When ordered GaSe₀.₇₅S₀.₂₅ [P3m1, trigonal] ((0001) in-plane biaxial strain of -4.5%) is calculated with rev-vdW-DF2, the hole effective mass mh* harmonically averaged over directions is 0.367 m_0, the strain energy is 39.66 meV per atom and the mean in-plane stress σ∥ (positive = tensile) is -6.189 GPa.
We ran DFT (r2SCAN) on LaYCu2Sb4 [P4mm] (+2.4% uniaxial strain along [100], other dimensions held) and found that its nearest-neighbor distance averaged over all atoms is 2.916 angstrom, its shortest bond length from Y to its first coordination sphere is 3.235 angstrom and its longest Y bond length in the first coordination shell is 3.344 angstrom.
We ran PBE+U on B₂CoMn₂O₆ [Pnnm, orthorhombic] and found that its volume per atom is 11 Å³/atom.
We ran DFT (PBEsol) on ordered Ge₁.₅Si₁.₅N₄ [Pm, monoclinic] ((001) in-plane biaxial strain of -3%) (remark: doubtful) and found that its hole effective mass mh* harmonically averaged over directions is 8.903 m_0.